tetragonal CeSbTe (100) (space group P4/nmm), d_slab = 8.6 Å | PBEsol+SOC | work function φ 4.00 eV
cubic Cu3Ir4O12 (space group Im-3), Fe_Ir defect, 1 of 8 replaced | r2SCAN | D(E) averaged from about 0.4 eV below to about 0.4 eV above EF 0.484 states/eV per atom | spin polarization near the Fermi level -3.97 % | total magnetization of the cell 10.27 μB | highest spin magnetic moment among all atomic sites 3.859 μB
A15 Nb3Sn (space group Pm-3n) | AM05 | D(E) averaged from about 0.4 eV below to about 0.4 eV above EF 1.188 states/eV per atom
monoclinic Ba2O2S2Si (010) (space group P21/m), d_slab = 12.1 Å | r2SCAN | surface energy per unit area 0.51 J/m²
MgBeSi2AsP3 (space group P1) | PET-OMAD-S (machine-learned potential) | atomic volume 19.1 Å^3/atom
tetragonal As4Ni4Ti3 (space group I-42m), V_Ti^{0} defect (site 2 of 2), 33-atom supercell | r2SCAN | mean outward NN displacement Δr around the defect -0.080 Å | largest host-atom relaxation distance 0.109 Å
tetragonal AlCuIr (space group I4mm) | r2SCAN | lattice parameter a 2.995 Å | cell length c 8.719 Å | D_calc 12.01 g/cc | mean nearest-neighbour distance 2.533 Å | average distance d_avg from Ir to the 8 nearest atoms 2.586 Å
tetragonal P4PdSi3 (space group I-42m) | r2SCAN | lattice parameter a 5.261 Å | cell length c 10.52 Å
cubic AlMoTiW (space group F-43m) | r2SCAN | atomic volume 15.5 Å^3/atom
triclinic AgF6Ti (space group P-1) | PBEsol | highest spin magnetic moment among all atomic sites 0.592 μB
Ta3Nb2C5 (space group Immm), (010) surface, 8.9 Å film | r2SCAN+rVV10 | work function φ 3.52 eV
calcite-type AlBO3, Ni_Al defect, 1 of 8 replaced | mBJ | total magnetization of the cell 1 μB | highest spin magnetic moment among all atomic sites 1.273 μB
monoclinic AgHg2InS4 (space group Cm) | PET-MAD-S 1.6+D3(BJ) (machine-learned potential) (remark: without LO-TO splitting) | highest Γ-point phonon frequency 317 cm^-1
trigonal AgSe2Y (11-20) (space group P-3m1), d_slab = 4.0 Å | optB88-vdW | CBM depth below vacuum 3.99 eV
tetragonal Co8Mo (space group I4/mmm) | PBEsol+SOC (remark: doubtful) | net magnetization 0.99 μB per atom
MgIrNiGa (space group F-43m) | MACE-MPA-0 (machine-learned potential) | bulk modulus 152 GPa
cubic perovskite FeO3Sr (space group Pm-3m), La_Sr defect, 1 of 7 replaced | r2SCAN+rVV10 | D(E) averaged from about 0.4 eV below to about 0.4 eV above EF 0.183 states/eV per atom | spin polarization near the Fermi level 1.87 % | total magnetization of the cell 27.8 μB | highest spin magnetic moment among all atomic sites 3.350 μB
triclinic B2Ga2P3Sb (space group P1) | r2SCAN | lattice parameter a 7.277 Å | b lattice parameter 8.301 Å | cell length c 9.599 Å
KCNSe (space group P21/c), (010) surface, 7.5 Å film | PBEsol | surface energy per unit area 0.11 J/m²
LaTa2Si2C (space group P4/mmm) | PET-MAD-S 1.6 (machine-learned potential) | atomic volume 17.4 Å^3/atom
cubic LaLi3Nb4O12 (space group Im-3), Bi_Nb defect, 1 of 8 replaced | PBEsol | D(E) averaged from about 0.4 eV below to about 0.4 eV above EF 0.113 states/eV per atom
triclinic AgAlTe3Zn (space group P1) | PBEsol | atomic volume 29.3 Å^3/atom
ScAlN2 (space group C2/m), Si substituting for Al (site 3 of 3), 1 in 8 | PBEsol | energy of substitution 1.57 eV
rhombohedral Ga3In4N7 (space group R3m), In_Ga^{0} defect (site 1 of 3), 42-atom host supercell, chemical potentials taken from the elemental phases | HSE06 (remark: doubtful: it includes the strain energy of another functional's geometry) | ΔEf 0.87 eV